Calculated properties

At the r2SCAN-D4//ωB97X-D3(BJ) level, the gas-phase dissociative ionization e⁻ + Y(MeCp)2 → Y(MeCp)⁺ + MeCp + 2 e⁻ (remark: not checked against measurements) shows a thermochemical onset at 0 K of 9.34 eV.
At the ωB97X-D3(BJ) level, an intermediate of the gas-phase reaction Hf(CH3O)3Cp + Si(NH2)4 → Hf(CH3O)2(NH2)Cp + Si(NH2)3(OCH3) (singlet, with both the old and the new bonds; second reactant: a molecular model of an amino group; surface modeled: silicon nitride) shows a r_Si–O (bond formed during the reaction) of 1.89 Å and a Si–O Mayer BO (bond made in the reaction) of 0.64.
According to r²SCAN, the P21/c monoclinic phase of HfO₂ with Lu dopants at 12.5% of cation sites and charge-neutralizing O vacancies at 3.12% of sites (stress-free, one quasi-random Hf28Lu4O62 cell) (remark: not checked against measurements) has a calculated Eg (counting any defect levels) of 4.14 eV.
At the optB88-vdW//rev-vdW-DF2 level, dissociation of adsorbed CH₃C(C)CH₂ into CH₂C(C)CH₂* and H* on Al-terminated Al₃Ta(110) (remark: not checked against measurements) shows a surface reaction energy ΔE, each adsorbate in its own cell of 0.45 eV.
According to PBEsol ΔSCF on r2SCAN+rVV10 geometries, an O atom (in C2CoNO3; bonded to N) of reacted Co(CO)3(NO) (split into C2CoNO3 (on Co and Si) and CO (on Co)) on clean CoSi₂(111) with the surface stacking sequence Si/Co/Si (coverage 0.91 per nm²) (remark: not checked against measurements; other products may be lower) has a ΔBE(O 1s) vs. O bonded to N in Co(CO)₃(NO)(g) (adsorbate-free surface work function Φ added) of -2.38 eV.
At the r2SCAN+rVV10 level, SrSnO₃ (hexagonal, 4H polytype) (stress-free, space group P31c) (remark: not checked against measurements; the 4H hexagonal cell's phonons weren't tested) shows an avg. bond distance for Sr of 2.586 Å, an effective coordination number of Sr of 6.1, an avg. bond distance for Sn of 2.070 Å and an effective coordination number of Sn of 6.
At the PBEsol + transition-state theory with r2SCAN vibrations level, Cu_Al-V_Al pair in CuAl (C2/m) (cell with β = 125°) (remark: the same calculation in r2SCAN missed its lab check on diffusion in compounds; its lowest form is Cu vacancy plus 2 × Cu on Al's site; a lower path may exist; the path runs obliquely to this direction) shows a lg D of the migrating defect in the [001] direction (c axis), D in cm² s⁻¹, 300 °C of -15.4.
At the r2SCAN on r2SCAN+rVV10 geometries level, one CO molecule in amorphous SiOCN with 11% H (modelled as Si40O40N18C10H14) (at one cell's bottleneck, in a ring of 7 Si, 2 N and 5 O atoms, centred 1.76 Å from the nearest atom of the undisturbed glass, closest contact C to O 2.35 Å) (remark: not checked against measurements; the glass is a bond-switching model; for the intact gas, which may also react with the glass) shows an activation energy for permeation, from the gas phase to the top of the easiest path through the glass of 2.18 eV and a bottleneck energy of the easiest diffusion path through the glass, relative to the most stable site of 2.33 eV.
According to r2SCAN + a Boltzmann size-effect model, Al2Ti (Cmmm) ((110) top surface, current in that plane and perpendicular to [001], single crystal with fully diffuse surfaces, with the a axis shorter than b) (remark: not checked against measurements; its bulk resistivity comes from a calculation that missed its lab check) has a 295 K resistivity of a 5 nm-thick film of 41.0 μΩ·cm, a 295 K resistivity of a 10 nm-thick film of 29.1 μΩ·cm and a 295 K resistivity of a 20 nm-thick film of 22.6 μΩ·cm.
According to RPBE//rev-vdW-DF2, the reaction Ru(acac)(CO)* → Ru(acac)* + CO* on Al-terminated RuAl(100) (acac: acetylacetonate) (remark: the saddle has no imaginary mode on a rigid slab; the barrier may be too low, as DFT didn't follow the whole path) has an activation barrier relative to the adsorbed reactant of 2.35 eV.
According to HSE06 on r2SCAN geometries, an O atom (bonded to 1 In and 2 Ga; 2.54 Å from the defect) at interstitial H (charge -1; as a hydroxyl; nearest metals In at 2.6 Å, In at 2.6 Å, In at 2.8 Å, Zn at 3.1 Å and In at 3.2 Å) in amorphous In-Ga-Zn oxide (In:Ga:Zn = 2:2:1) (remark: such values missed their lab check; a learned potential made the glass; metals trap two of the electrons, and in HSE06 such forms are almost never as stable as charge +1; includes a lasting rearrangement of the glass) has a ¹⁷O quadrupolar coupling constant C_Q of 5.15 MHz.
According to r2SCAN+rVV10, B₂H₆ on the (0001) face of hydroxylated hexagonal La₂O₃ with 10.0 OH/nm² (coverage 0.83 per nm², reacted: 1 of its B on 1 O, 1 of its H on 1 La, rearranged, and in the adsorbate 1 B-H bond opened, and in the surface 1 O-H bond opened and 1 O-H bond formed) (remark: not checked against measurements; one of several forms of this termination; the surface is metastable, as it has a lower form; other products may be lower) has an adsorption energy with surface reaction, referenced to the gas-phase molecule (exothermic negative) of -1.76 eV.